Calculated properties

Task: estimate the r²SCAN+U result for WO3 (tungsten(VI) oxide) (space group #14).
Answer: volumetric mass density 5.81 g/cm^3
When WO3 (triclinic, P-1) is measured, the density is 7.16 g/cm³.

Q: What does r²SCAN+U give for MgVO2 (space group #166)?
A: The maximum local moment m_max is 2.18 μ_B, the magnetic polarization J is 0.00 T and the FM stabilisation energy against the most favourable competing order is -257 meV per magnetic atom.

Q: What does r2SCAN give for K2Ag3In (space group Pmma)?
A: The volumetric mass density is 5.05 g/cm^3, the energy above the lowest-energy combination of other phases is 2 meV per atom, the E_coh per atom is 2.20 eV atom⁻¹ and the DOS at E_F is 0.17 per eV per atom.

Task: estimate the learned potential, on a structure that it relaxed and DFT didn't result for Co2CrGe Heusler alloy (110) (slab: large).
Answer: E_ads(N) from an ML potential on its own relaxed geometry without DFT relaxation -1.31 eV, E_ads(O) from an ML potential on its own relaxed geometry without DFT relaxation -1.11 eV and E_ads(N) − E_ads(O) from an MLIP (MLIP-relaxed structure, no DFT relaxation) -0.20 eV

Task: estimate the r2SCAN result for TaRe2Rh3 (space group #13).
Answer: volumetric mass density 16.41 g/cm^3, energy above the lowest-energy combination of other phases 111 meV per atom, E_coh per atom 6.90 eV atom⁻¹ and DOS at E_F 0.54 per eV per atom

Task: estimate the HSE06 result for Zn24Se6S17 (space group #119).
Answer: calculated bandgap energy 2.4 eV

Task: estimate the the study of a defect (r²SCAN+rVV10, against HSE06's band edges, with one trapped carrier's self-interaction removed) result for N on Se's site in ZnInAl2AsSe4 (space group P1).
Answer: defect formation energy at mid-gap under the most favorable growth conditions 2.21 eV

Q: What does r2SCAN give for Ba4Al6O13 (space group I-43m)?
A: The volumetric mass density is 3.77 g/cm^3, the energy above the lowest-energy combination of other phases is 27 meV per atom and the E_coh per atom is 6.16 eV atom⁻¹.

Task: estimate the r²SCAN+rVV10 result for RbTmHfSe4 (space group #2).
Answer: volumetric mass density 5.68 g/cm^3 and energy above the lowest-energy combination of other phases -13 meV per atom

Q: What does r²SCAN+rVV10 give for HfZr2N3 (space group #139)?
A: The shear modulus is 163 GPa and the Young's modulus (Y) is 407 GPa.

Q: What does r2SCAN give for ThCu2Si2 (112) (space group #139)?
A: The work function Φ is 4.3 eV.

Task: estimate the r2SCAN result for CaGd3Tb4N8 (space group R-3m).
Answer: bulk modulus B 156 GPa